First-principles data

K$_4$Ce$_3$PmS$_8$ (potassium cerium promethium sulfide) (R-3m, No. 166) was studied in r2SCAN+rVV10, where its site-projected moment m(Ce), neglecting Pm-4f moments equals 0.99 μ_B.